Crystal  Case  Theory  Remark  Result
bond-breaking step HCOO* → CO2* + hydrogen adatom on rhodium (111) with a preadsorbed CO density of 6.0 nm⁻²  1.01 nm² cell  r2SCAN+rVV10//rev-vdW-DF2  not checked against measurements; the slab's lower magnetic state isn't used  reaction energy for separately adsorbed reactants and products 0.12 eV
second transition state in the aqueous cleavage of the Si-N bond of Si(OSiH3)3-NHSiH3 (a cluster model of silicon oxynitride) by F⁻  3 further explicit waters, etchant at 1 mol/L, associative path; at this point: 2 H transfers  B3LYP-D4/C-PCM  -  d(Si–N) for the bond to the leaving group 1.813 angstrom; unsigned wavenumber of the imaginary mode 1060 cm-1
I atom transfer from adsorbed AlH(CH3)I to the Al-terminated Al3Ta(110) surface, leaving AlH(CH3)*  -  rev-vdW-DF2  this method missed its lab check  forward barrier E_a,fwd, referenced to the adsorbed reactant 0.34 eV; apparent activation energy relative to the gas-phase reactant -1.79 eV
zinc-blende-type AlN alloyed with Cr at a cation fraction of 50%  stress-free, one quasi-random Al24Cr24N48 cell  GGA-PBEsol  not checked against measurements; an electronic state is unsure  cell length a 4.380 angstrom
a-HfO2 slab with 6.7 surface OH per nm²  reaction O-H* + Hf(MeCp)2Me(OMe) → O-Hf(MeCp)2Me* + MeOH (Hf(MeCp)2Me(OMe) = methoxo(methyl)bis(methylcyclopentadienyl)hafnium) at a full inhibitor layer of acetylacetone (enol) (bound by Hacac + OH* → C5H7O2* + H2O; 3.3 per nm²), less one molecule per cell,, 1.19 nm² cell  r2SCAN+rVV10  not checked against measurements; a spectator ligand has slipped on or left its metal; a surface atom is drawn up, over an unknown barrier; one patch of a glass that a learned potential made  reaction energy from the separated reactants to the adsorbed products 1.00 eV
RuH2(PF3) on the (0001) surface of ruthenium  -  rev-vdW-DF2  -  nearest-neighbor distance from adsorbate Ru to surface Ru 2.35 angstrom; minimum adsorbate–surface H–Ru distance 1.94 angstrom; intra-adsorbate Ru–P bond length 2.23 angstrom; intra-adsorbate F–P bond length 1.58 angstrom; longest Ru–H bond in the adsorbed species 1.90 angstrom
tetragonal lead titanate  Ru-on-Pb substitution (Ru_Pb)  r2SCAN with HSE06 band edges  -  zero-phonon line energy E_ZPL for capture of an electron by the defect with charge +1 1.56 eV; d_FC (electron capture, initial charge state +1) 0.78 eV; mean energy of the phonons coupled to electron capture by a center of charge +1 58 meV; Huang–Rhys factor S (lower bound, electron capture, q = +1) 13.5; classical electron capture barrier for charge state +1 0.19 eV; emission bandwidth at room temperature for electron capture by a center of charge +1 0.56 eV
reaction Mo(N(CH3)2)2(NH)* → Mo(N(CH3)2)2N* + H* on Mo/N-terminated β-Mo2N(001)  -  optB88-vdW//rev-vdW-DF2  this method puts whole depositions too far uphill  reaction energy for separately adsorbed reactants and products -0.45 eV
hydroxylated monoclinic ZrO2 (-111) surface with a bridging OH density of 4.5 nm⁻²  reaction O-H* + Hf(NMe2)4 → O-Hf(NMe2)3* + HNMe2 (Hf(NMe2)4 = tetrakis(dimethylamido)hafnium), 1.33 nm² cell  ωB97M-V//r2SCAN+rVV10  not checked against measurements  energy of the separated products relative to the separated reactants -3.40 eV
the bcc Mo(110) / 7.1 F atoms per nm² / bcc W(110) junction  listed from the bottom up, strained by up to 0.3%, close-packed rows parallel  r2SCAN + Landauer transport  this method missed its lab check on sharp joins of pure metals; an idealized interface  specific resistance (resistance × area) 1.28 fΩ m²; average reflection probability R for electrons incident from the lower Mo side 62.8 %; mean electron reflectance for downward incidence from the upper W 46.8 %; Landauer conductance per unit area 0.4296 ×10¹⁵ S/m²
the gas-phase dissociative electron attachment e⁻ + SiHF2I → SiHFI + F⁻  -  PBE0-D3(BJ)//ωB97X-D3(BJ)  not checked against measurements  minimum energy thermochemically required for the reaction at 0 K 3.17 eV
2×1-reconstructed (100) face of silicon with each row consisting of identically oriented NH2–Si–Si–H dimers  band of the symmetric N-H stretch of weakly hydrogen-bonded NH2 bonded to Si (one mode per cell) at the reacting site after the step N-H* + MoO2Cl2 → N-MoO2Cl* + HCl, 1.2 nm² cell  rev-vdW-DF2  not checked against measurements; the product may have lower forms  infrared intensity per cell for polarization perpendicular to the surface 6.8 km/mol